First-principles data

formula, system, functional, remark, result
Cl at the Σ9 (221)[1-10] symmetric tilt grain boundary in fcc Cu, "substituting for Cu 3.4 Å from the boundary plane, one solute atom per 0.77 nm²", DFT-r2SCAN, this method missed its lab check, segregation energy from a substitutional site in bulk Cu (negative if bound) -0.08 eV
Ti at the coincidence interface of Cu(111) with Ti-terminated TiN(111), "one solute atom per 0.66 nm², matched at 4:3 surface cells, rotated by 30°, TiN strained by -2.4% and -2.4%", DFT-r2SCAN, "not checked against measurements; an idealized interface, with no sites tried inside the TiN", segregation energy from a substitutional site in bulk Cu (negative if bound) (most stable site) -0.25 eV
Sn at the Cu(111)/α-Al2O3(0001) coincidence interface with Al-terminated α-Al2O3, "substituting for Cu 1.6 Å from the interface plane, one solute atom per 0.72 nm², matched at 13:4 surface cells, rotated by 13.9°, Al2O3 strained by -4.2% and -4.2%", DFT-r2SCAN, "not checked against measurements; an idealized interface, with no sites tried inside the Al2O3; the cell's two interfaces act on each other across the thin layer", segregation energy from a substitutional site in bulk Cu (negative if bound) -0.55 eV
Ti at the Cu(111)/Ru(0001) coincidence interface, "substituting for Cu 3.2 Å from the interface plane, one solute atom per 0.72 nm², matched at 13:12 surface cells, rotated by 16.1°, Ru strained by -2.7% and -2.7%", DFT-r2SCAN, "not checked against measurements; an idealized interface, with no sites tried inside the Ru", segregation energy from a substitutional site in bulk Cu (negative if bound) -0.21 eV